{"compound": "zinc-blende InAs", "space_group": "F-43m", "system": "P on As's site, neutral", "method": "r²SCAN + T-matrix and Boltzmann transport", "remark": "this method missed its lab check; the host's gap nearly or wholly closes in this functional", "critical defect density n_c for a 10% loss of lattice thermal conductivity (LTC) at room temperature [per cm³]": 1.1e+20}
{"compound": "one Ga adatom on free-standing graphene with a H-saturated four-atom hole (one C and its three neighbours removed), one H per each of 6 edge atoms", "method": "HSE06+rVV10 on r²SCAN+rVV10 geometries", "remark": "the same calculation in r2SCAN+rVV10 missed its lab check", "binding strength at the deepest site, measured from the isolated atom (positive if bound) [eV]": 1.88, "penetration transition-state energy vs. free atom [eV]": -0.23, "ΔE at the most stable site, relative to an adatom on the defect-free sheet [eV]": -0.88, "energy relative to an adatom on the pristine sheet at the transition state for passing through [eV]": 0.77}
{"compound": "the gas-phase reaction TeEt2 + H2O → TeEt(OH) + C2H6", "method": "r²SCAN-D4//PBE0-D3(BJ)", "remark": "not checked against measurements", "enthalpy of reaction at 298 K [kJ mol⁻¹]": 16.5}
{"compound": "amorphous oxide with a metal composition of In:Ga:Zn = 10:1:1", "system": "O atom (of those within 4 Å) whose 1s level changes most at interstitial H (charge -1)", "method": "LAK ΔSCF on r²SCAN geometries", "remark": "not checked against measurements; a learned potential made the glass; some sites include a lasting rearrangement of the glass; most sites probably have a lower form", "1σ width of the O 1s core-level shift (CLS) distribution for 15 sites [eV]": 0.48}
{"compound": "bare Ge(100)-p(2×2) buckled-dimer surface", "system": "etch step NF3(g) → F (on 1 Ge) + NF2 (on 1 Ge) (NF3 breaking its N-F bond), surface area of 1.28 nm² per cell", "method": "r²SCAN+rVV10", "remark": "not checked against measurements", "binding energy of the reactant on the surface before reaction (negative if bound) [eV]": -0.26, "energy of the product relative to the separated reactants [eV]": -3.25}
{"compound": "H-Si(110) surface", "system": "neutral In atom on Si's site, in-plane supercell area of 1.25 nm²", "method": "r²SCAN+rVV10", "remark": "this method missed its lab check", "segregation energy from the sixth atomic layer to the top atomic layer (negative if favourable) [eV]": 0.14, "segregation energy from the sixth atomic layer to the second atomic layer (negative if favourable) [eV]": -0.11, "segregation energy from the sixth atomic layer to the third atomic layer (negative if favourable) [eV]": -0.02, "segregation energy from the sixth atomic layer to the fourth atomic layer (negative if favourable) [eV]": -0.02, "segregation energy from the sixth atomic layer to the top atomic layer, with that site's H gone to the gas as ½ H2 (negative if favourable) [eV]": -0.45}
{"compound": "amorphous InGaZnO4 (cooled at 3 K/ps)", "system": "O atom (bonded to 1 Ga and 3 Zn; 2.51 Å from the defect) at interstitial H (charge -1; as H on metal; nearest metals Zn at 1.6 Å, Zn at 1.9 Å, In at 2.5 Å, Zn at 2.7 Å and In at 2.8 Å)", "method": "LAK on r²SCAN geometries", "remark": "such values missed their lab check; a learned potential made the glass; usually not the lowest form at this charge; includes a lasting rearrangement of the glass", "¹⁷O NMR quadrupolar coupling parameter C_Q [MHz]": 1.97}
{"compound": "gaseous Ti(OMe)4(OH2)", "system": "name: aquatetramethoxotitanium", "method": "ωB97M-V without VV10//ωB97X-D3(BJ)", "magnitude of the dipole moment [D]": 0.31}